DFT results

DFT (r2SCAN) run on amorphous Ru70Ta30 with one added Li atom, optimized from starting points in the largest free-volume pockets, avg. over sites (remark: not checked against measurements; a learned potential made the glass) finished: solution energy (against bulk Li) = 0.42 eV, solution energy at the easiest hop's saddle (against bulk Li) = 1.61 eV
optB86b-vdW on r²SCAN geometries run on Ni2Si (Pnma), point defect Pd(i) (remark: not checked against measurements; it pushes an atom of Ni off its site) finished: solution energy (against bulk Pd) = 2.88 eV
PBEsol on rescaled r²SCAN geometries run on Ru (P63/mmc), point defect S(i), ground-state site, S–Ru coordination number 6, sulfur uptake from H2S with H2 evolution (remark: not checked against measurements; the small cell strains the interstitial, raising its energy) finished: solution energy (without zero-point energy) = 4.10 eV, solution energy (with zero-point energy from r2SCAN) = 4.05 eV
RPBE on rescaled r²SCAN geometries run on W (Im-3m), one argon atom captured by a single vacancy, Ar coordinated by 14 W, vacancy formation energy included, referenced to Ar gas (remark: not checked against measurements) finished: solution energy (without zero-point energy) = 9.79 eV, solution energy (with zero-point energy from r2SCAN) = 9.82 eV
DFT (r2SCAN) run on Cu (Fm-3m), point defect Br(i), energetically most favorable site, Br–Cu coordination number 6, host Cu moved off regular sites, Br supplied by HBr releasing H2 (remark: not checked against measurements; the small cell strains the interstitial, raising its energy) finished: solution energy (without zero-point energy) = 6.02 eV, solution energy (with zero-point energy) = 6.03 eV
PBEsol on r²SCAN geometries run on Mo3Si (Pm-3n), point defect Na(Mo) (remark: not checked against measurements) finished: solution energy (against bulk Na and bulk Mo) = 3.51 eV
PBEsol on r²SCAN geometries run on RhSi (Pnma), point defect W(Si), chemical potentials bounded by the elemental phases or spontaneous vacancy formation, competing compounds not considered (remark: not checked against measurements) finished: solution energy (Rh-rich, W from bulk W) = 2.10 eV, solution energy (Si-rich, W from bulk W) = 3.87 eV
DD-PBE0 on r²SCAN geometries run on an extra Cs atom in amorphous La2O3, charge +1, Fermi level at mid-gap, mean over cells' lowest sites (remark: not checked against measurements; a learned potential made the glass; the glass settled further in some cells; this method may prefer other sites) finished: solution energy (against a free Cs atom) = -1.15 eV
DFT (r2SCAN) run on amorphous La2Si2O7 with one added Ca atom, charge q = +2, E_F − E_VBM = E_g/2, mean of the per-cell minimum-energy sites (remark: not checked against measurements; a learned potential made the glass) finished: solution energy (against bulk Ca) = -4.42 eV, solution energy (against a free Ca atom) = -6.52 eV
RPBE on rescaled r²SCAN geometries run on ZrB2 (P6/mmm), F bound to the B vacancy, F coordinated by 3 Zr and 4 B, vacancy formation energy included, F from HF releasing H2, removed B referenced to elemental B (remark: not checked against measurements) finished: solution energy (without zero-point energy) = 5.73 eV, solution energy (with zero-point energy from r2SCAN) = 5.71 eV
RPBE on rescaled r²SCAN geometries run on Ti2AlC (P63/mmc), F trapped at a vacancy of Al, F next to 3 Ti, including the vacancy's formation, F taken from F2 gas, removed Al referred to the pure element (remark: not checked against measurements) finished: solution energy (without zero-point energy) = -1.49 eV, solution energy (with zero-point energy from r2SCAN) = -1.46 eV
r²SCAN+rVV10 on rescaled r²SCAN geometries run on Mo3Al (Pm-3n), B bound to the Al vacancy, B adjacent to 12 Mo, counting the cost of creating the vacancy, α-rhombohedral boron as B source, pure Al as sink for the removed atom (remark: not checked against measurements) finished: solution energy (without zero-point energy) = 1.82 eV
optB86b-vdW on r²SCAN geometries run on WC (P-6m2), point defect Sn(W) (remark: not checked against measurements) finished: solution energy (against bulk Sn and bulk W) = 5.91 eV
r²SCAN+rVV10 on r²SCAN geometries run on amorphous LaAlO3 with one added Co atom, charge q = +3, E_F − E_VBM = E_g/2, mean of the per-cell minimum-energy sites (remark: not checked against measurements; a learned potential made the glass) finished: solution energy (against bulk Co) = 1.76 eV, solution energy (against a free Co atom) = -3.13 eV
RPBE on r²SCAN geometries run on Nb2N (P-31m), point defect Os(Nb) (remark: not checked against measurements) finished: solution energy (against bulk Os and bulk Nb) = 2.56 eV
DFT (r2SCAN) run on Ti3SiC2 (P63/mmc), point defect Ag(Si) (remark: not checked against measurements) finished: solution energy (against bulk Ag and bulk Si) = 1.58 eV